Computed values

unsupported (100) thin film of brookite-phase TiO2 with 6 cation layers, indexed with a = 9.2 Å, b = 5.4 Å, c = 5.1 Å, 1 × (O → 2 F) per 28 Å² surface cell on each side; r²SCAN on r²SCAN+rVV10 geometries (remark: not checked against measurements; these methods wrongly put other TiO2 phases below rutile); energy relative to the bulk rutile (P42/mnm) phase and free HF and H2O at 0 K 6.4 meV per cation; E_bulk(parent crystal) − E_bulk(rutile, P42/mnm) -28.7 meV per cation